Task: estimate the DFT-r2SCAN result for Au₄Cu₃ (C2/m, monoclinic).
Answer: Cu 3d projected DOS at the Fermi level (states/eV per Cu atom) 0.099 and Au 5d projected DOS at the Fermi level (states/eV per Au atom) 0.080

Task: estimate the DFT-r2SCAN result for InRh₂Ba₂ (C2/c, monoclinic).
Answer: barium electric field gradient (V_zz) -11.5 ×10²¹ V/m², asymmetry parameter of the electric field gradient at Ba 0.96, magnitude of the Ba quadrupole coupling constant 65.8 MHz, highest NQR transition frequency for Ba 37.6 MHz, rhodium electric field gradient (V_zz) -4.14 ×10²¹ V/m² and asymmetry parameter of the electric field gradient at Rh 0.50

Task: estimate the GW (G₀W₀@r2SCAN) result for Sr₅P₈ (C2/m, monoclinic).
Answer: calculated lowest direct bandgap 2.17 eV, renormalisation factor Z at the valence-band maximum 0.75, quasiparticle weight at the conduction band minimum 0.77, calculated E_gap with SO coupling 2.10 eV and calculated minimum direct band gap with spin-orbit coupling 2.17 eV

Task: estimate the DFT-r2SCAN result for K2AgAuO4 (Amm2).
Answer: electron effective mass m_e* along the a direction 0.60 m0, electron mass parallel to the c-axis 2.1 m0 and conduction-band effective mass along b 5.0 m0